First-principles data

trigonal Pb₂S₂SeSn [P3m1] / DFT (LDA) / formation energy: -0.6 eV per atom
tetragonal InZnZr₂ [P4/mmm] / DFT-HSE06 / formation energy: -0.3 eV per atom
monoclinic Rb₂S₃ScSeY [Pm] / DFT-PBEsol / formation energy: -1.8 eV per atom
tetragonal HfSnZr [I4mm] / r2SCAN+SOC / formation energy: -0.4 eV per atom
tetragonal AgAlS₄Sn [I4̄] / r2SCAN+rVV10 / formation energy: -0.8 eV per atom
ReIr3 [P63/mmc] / DFT-r2SCAN / formation energy: -0.1 eV per atom
tetragonal As₄BePb₂Zn [I4̄2m] / r2SCAN+SOC (remark: doubtful: it includes the strain energy of another functional's geometry) / formation energy: -0.1 eV per atom
tetragonal O₄PtTe [I4̄] / MACE-MPA-0 (machine-learned potential) / formation energy: -0.7 eV per atom
BaLaAgS3 [Cmcm] / PBEsol+D3(BJ) / formation energy: -1.8 eV per atom
trigonal NV₆ [P3̄1m] / DFT-PBEsol / formation energy: -0.3 eV per atom
orthorhombic AgGaSr [Imm2] / DFT-HSE06 (remark: doubtful: it includes the strain energy of another functional's geometry) / formation energy: -0.4 eV per atom
tetragonal HfNbSnTi [P4mm] / MACE-MPA-0 (machine-learned potential) / formation energy: -0.3 eV per atom
Al4SnSiS2 [I-4] / DFT-PBEsol / formation energy: -0.3 eV per atom
antiperovskite InLa₃O [Pm3̄m] / DFT-HSE06 / formation energy: -1.5 eV per atom
orthorhombic AgNiTi₄ [Cmmm] / DFT-HSE06 / formation energy: -0.1 eV per atom
tetragonal AlRu₃TaZn [I4/mmm] / MS0 / formation energy: -0.5 eV per atom